Q: What does PBEsol give for InGaNSb (P3m1) (-0.5% biaxial strain in the (0001) plane) (remark: doubtful)?
A: The mean Fermi velocity ⟨vF⟩ is 4.527 10⁵ m/s.

Q: What does revPBE give for L12 LaPd3 (Pm-3m)?
A: The mean Fermi velocity ⟨vF⟩ is 7.131 10⁵ m/s.

Task: estimate the PBEsol result for AuHg₃ (Pm-3m) (remark: doubtful).
Answer: mean Fermi velocity ⟨vF⟩ 10.10 10⁵ m/s

Task: estimate the PBEsol result for BiSb (bismuth antimonide) (P4/mmm) (relaxed from P4/mmm) (remark: doubtful).
Answer: mean Fermi velocity ⟨vF⟩ 13.09 10⁵ m/s

Q: What does LDA give for B2 AlIr (Pm-3m) (on the lattice of AlCu)?
A: The mean Fermi velocity ⟨vF⟩ is 5.187 10⁵ m/s.

Task: estimate the PBEsol result for ErTlSe₂ (R-3m).
Answer: mean Fermi velocity ⟨vF⟩ 0.907 10⁵ m/s and maximum spin magnetic moment on a single atom 2.661 μ_B

Task: estimate the PBE result for AgInSn (Cm) (-1% biaxial strain in the (010) plane) (remark: doubtful).
Answer: mean Fermi velocity ⟨vF⟩ 10.23 10⁵ m/s and strain energy 1.142 meV atom⁻¹

Task: estimate the LDA result for Bi₂CuSn (Pm) (remark: doubtful).
Answer: mean Fermi velocity ⟨vF⟩ 8.622 10⁵ m/s

Q: What does optB88-vdW give for CaPt2Cd (Fm-3m)?
A: The mean Fermi velocity ⟨vF⟩ is 6.609 10⁵ m/s.

Task: estimate the r2SCAN result for half-Heusler ErNiSb (F-43m) (biaxially strained by -2.25% in the (001) plane).
Answer: mean Fermi velocity ⟨vF⟩ 1.138 10⁵ m/s and maximum spin magnetic moment on a single atom 2.892 μ_B

Q: What does PBEsol give for TiNbN2 (P4/mmm) (+0.8% biaxial strain in the (110) plane) (remark: doubtful)?
A: The mean Fermi velocity ⟨vF⟩ is 7.542 10⁵ m/s.

Task: estimate the PBEsol result for EuSnSb₂ (P3m1).
Answer: mean Fermi velocity ⟨vF⟩ 1.283 10⁵ m/s and maximum spin magnetic moment on a single atom 6.525 μ_B

Task: estimate the PBEsol result for hcp elemental cadmium (remark: doubtful).
Answer: mean Fermi velocity ⟨vF⟩ 14.18 10⁵ m/s

Q: What does LDA give for L11 NiCu?
A: The mean Fermi velocity ⟨vF⟩ is 3.515 10⁵ m/s.

Q: What does PBE give for NiCoO2 (R-3m) (on the lattice of PtCoO2)?
A: The mean Fermi velocity ⟨vF⟩ is 1.686 10⁵ m/s and the maximum spin magnetic moment on a single atom is 0.502 μ_B.

Q: What does PW91 give for Pb₂SbCl (P4/mmm) (remark: doubtful)?
A: The mean Fermi velocity ⟨vF⟩ is 6.142 10⁵ m/s.

Q: What does PBE+D3(BJ) give for simple cubic arsenic?
A: The mean Fermi velocity ⟨vF⟩ is 16.34 10⁵ m/s.

Task: estimate the LDA result for SbBN₂ (P-6m2) (fixed AlBN₂ cell) (remark: doubtful).
Answer: mean Fermi velocity ⟨vF⟩ 4.173 10⁵ m/s

Q: What does AM05 give for hcp strontium (P6₃/mmc) (remark: doubtful)?
A: The mean Fermi velocity ⟨vF⟩ is 2.455 10⁵ m/s.

Task: estimate the rev-vdW-DF2 result for PaN (protactinium mononitride) (P6₃/mmc) (remark: doubtful).
Answer: mean Fermi velocity ⟨vF⟩ 2.704 10⁵ m/s

Task: estimate the r2SCAN result for L12 Pd₃Fe (remark: doubtful).
Answer: mean Fermi velocity ⟨vF⟩ 3.597 10⁵ m/s

Task: estimate the r2SCAN+rVV10 result for PdLi₃ (Pm-3m) (remark: doubtful).
Answer: mean Fermi velocity ⟨vF⟩ 8.167 10⁵ m/s

Q: What does LDA give for rock-salt europous oxide (ε_[111] = -1%, uniaxial)?
A: The mean Fermi velocity ⟨vF⟩ is 1.392 10⁵ m/s and the maximum spin magnetic moment on a single atom is 6.663 μ_B.
Experimentally, unstrained EuO (rock salt, Fm-3m) has an ordered moment of 6.9 μB (for Eu).

Q: What does LAK give for W₂MnFe (P4/mmm) (fixed V₂MnFe cell) (remark: doubtful)?
A: The mean Fermi velocity ⟨vF⟩ is 3.811 10⁵ m/s.